Calculated properties

PET-OMAD-S (machine-learned potential) predicts that Cu$_2$SiSSe$_2$ [No. 36] has a bulk modulus of 77 GPa.
r2SCAN gives a neutral Ba-on-La antisite defect in BaLaPd$_2$Sb$_2$ [No. 164] (24 atoms/cell) (remark: doubtful) a density of states within about 0.4 eV of the Fermi level of 0.437 states/eV per atom.
In experiments on MgSO4 (orthorhombic), the formation enthalpy is -1278.2 kJ/mol (298 K). LDA predicts that magnesium sulphate (MgSO$_4$) [No. 141] (remark: doubtful: it includes the strain energy of another functional's geometry) has a formation energy of -2.28 eV per atom.
HSE06 gives Mn$_3$Si$_4$ [No. 139] a density of states within about 0.2 eV of the Fermi level of 0.197 states/eV per atom, a spin polarisation near the Fermi level of -70.15 % and a largest spin moment on one atom of 1.284 μB.